Computed values

[r²SCAN] an extra Ar atom in amorphous Ru50Ta50, in one cell, at the highest saddle of the easiest endless path, with nearby atoms Ru 2.33, Ru 2.45, Ta 2.45, Ta 2.54, Ta 2.71, Ta 3.03 Å away (remark: a learned potential made the glass; no mode is imaginary here, as the unstable one also moves the host): vibrational frequency of Ar in the fixed host (lowest of three modes) = 144 cm⁻¹, vibrational frequency of Ar in the fixed host (middle of three modes) = 227 cm⁻¹, vibrational frequency of Ar in the fixed host (highest of three modes) = 313 cm⁻¹